Simulation summary

In2Ga2GeO5N2 (space group No. 186) by DFT (r2SCAN) -> bulk elastic modulus 199 GPa
CaIrO3-type gallia, ISPIN = 1 by r²SCAN+U -> theoretical band gap 2.31 eV; vs experiment: Ga2O3 (β, monoclinic): band gap 4.8 eV (approximate)
1T-germanium ditelluride (space group No. 164), (01-12) slab by r²SCAN+D4 -> surface energy per unit area 0.09 J/m²
ordered MnGe0.25Si0.75 (space group No. 4) by DFT (r2SCAN) -> bulk elastic modulus 167 GPa
CaNiGa2 (space group No. 63) by r²SCAN+rVV10 -> bandwidth of hyperbolic dispersion 0.00 eV, C* value in CIELAB colour space 6, lightness L* 75, colour coordinate a* 5, yellowness (b*) 3, minimum plasma frequency over polarization directions 3.89 eV
Hf2IrCuSn2 (space group No. 122) by hybrid DFT (HSE06) -> atomic volume 20.4 Å^3/atom
Ca4ZrTiNb2O12 (space group No. 2) by DFT (r2SCAN) -> shear modulus G 89 GPa, E-modulus 227 GPa
ReRuP (space group No. 62), (100) slab by DFT (r2SCAN) -> vacuum work function 4.88 eV